First-principles data

With r²SCAN, we obtain for CuInNiSn2 (P3m1) (lattice parameters set to CuAuNiSn2 values) a near-Fermi-level density of states (DOS, window half-width ≈ 0.2 eV) of 0.351 states/eV per atom.
Calculations on Cr8Ni (I4/mmm) with BLYP yield a near-Fermi-level density of states (DOS, window half-width ≈ 0.2 eV) of 1.257 states/eV per atom.